Computed values

We ran PET-OMat-S (machine-learned potential) on the (010) surface of Rh3CuZn2 [Cmmm] (18.9 Å film) and found that its surface formation energy is 1.6 J/m^2. When the (101) face of Ru$_{3}$NbGe$_{2}$ [P4/mmm] (slab thickness = 11.4 Å) is calculated with r²SCAN, the surface formation energy is 2.0 J/m^2. We ran MACE-MPA-0 (machine-learned potential) on the (0001) face of Al$_{4}$CuIr$_{2}$ [R-3m] (slab thickness = 13.3 Å) and found that its surface formation energy is 1.4 J/m^2. When the (0001) face of Sn$_{4}$AuCo$_{2}$ [R-3m] (slab thickness = 9.0 Å) is calculated with SCAN+rVV10 (remark: doubtful: it includes the strain energy of another functional's geometry), the surface formation energy is 1.1 J/m^2. We ran optB88-vdW on the (010) surface of Ba2HgAsSb [P21/m] (9.4 Å film) (remark: doubtful: it includes the strain energy of another functional's geometry) and found that its surface formation energy is 0.7 J/m^2. We ran rev-vdW-DF2 on the (11-20) face of ZnAuMgBa [R3m] (slab thickness = 7.0 Å) (remark: doubtful: it includes the strain energy of another functional's geometry) and found that its surface formation energy is 0.7 J/m^2. When the (11-20) face of WC-type ruthenium monoboride (slab thickness = 7.1 Å) is calculated with SevenNet-0 (machine-learned potential), the surface formation energy is 2.5 J/m^2. When the (001) face of Rh$_{6}$IrFe$_{2}$ [C2/m] (slab thickness = 12.9 Å) is calculated with CHGNet 0.3.0 (machine-learned potential), the surface formation energy is 1.4 J/m^2.